Simulation summary

compound  system  theory  remark  result
interstitial C near the interface of SiO2 on the polar faces of 4H-SiC (model 3)  5.0 Å into the amorphous SiO2 from interface 2, the C face, (000-1), of 4H-SiC against SiO2, bonded to 1 O + 1 Si at charge +2, bonded to 1 O + 2 Si at charge -2  HISS  one site in one model; includes a wider rearrangement of the stack; not converged with the cell's size; the same calculation in HSE06 missed its lab check  position of the +2/0 charge transition level relative to the valence-band maximum of 4H-SiC 0.48 eV
C on Si's site near the interface of Al2O3 on 4H-SiC(0001)  0.6 Å into the 4H-SiC from interface 2, the C face, (000-1), of 4H-SiC against Al2O3, at a site bonded to 4 C  DFT (r2SCAN)  one site in one model; a metastable level in HSE06; includes a wider rearrangement of the stack; the same calculation in HSE06 missed its lab check  position of the +2/-1 charge transition level relative to the valence-band maximum of 4H-SiC 1.06 eV; position of the +1/0 charge transition level relative to the valence-band maximum of 4H-SiC 1.42 eV; position of the 0/-1 charge transition level relative to the valence-band maximum of 4H-SiC 0.62 eV